crystal; space group; system; method; result
Nb5Fe; C2/m; -; PBEsol; average distance from the Nb site to its first coordination shell 2.920 angstrom
tetragonal CrPt4Ni3; No. 139; -2.4% uniaxial strain along [001]; PBEsol; "lattice parameter a 3.819 angstrom; c lattice constant 14.12 angstrom; mass density 16.26 g/cc; average nearest-neighbor distance ⟨d_NN⟩ 2.591 angstrom; shortest Ni–X distance (X in the first shell) 2.588 angstrom; distance from Ni to its farthest first-shell neighbor 2.701 angstrom"
hexagonal NbPtPb; No. 189; -; PET-OMAD-S (machine-learned potential); atomic volume 18.7 A^3/atom
tetragonal V2Cu3; No. 139; -; MACE-MPA-0 (machine-learned potential); "second-order elastic constant C11 222.4 GPa; second-order elastic constant C12 61.05 GPa; second-order elastic constant C13 109.2 GPa; second-order elastic constant C33 167.1 GPa; second-order elastic constant C44 96.13 GPa"